PBEsol ΔSCF on r2SCAN+rVV10 geometries run on Ru(0001) (clean surface), surface Ru atom (bonded to 9 Ru, and to N of the adsorbate; 0.1 Å above the adsorbate-free surface's top heavy atom; one of 3 alike) beside reacted W(NtBu)2(NMe2)2 (split into C10H24N3W (on Ru) and C2H6N (on Ru)), surface concentration Γ = 0.63 nm⁻² (remark: its lab check passed, but had no case like this; other products may be lower) finished: core-level Ru 3d5/2 binding energy (from the Fermi level, calibrated to one measured line) = 279.88 eV, core-level Ru 3d5/2 binding-energy shift (relative to the substrate's own line) = -0.11 eV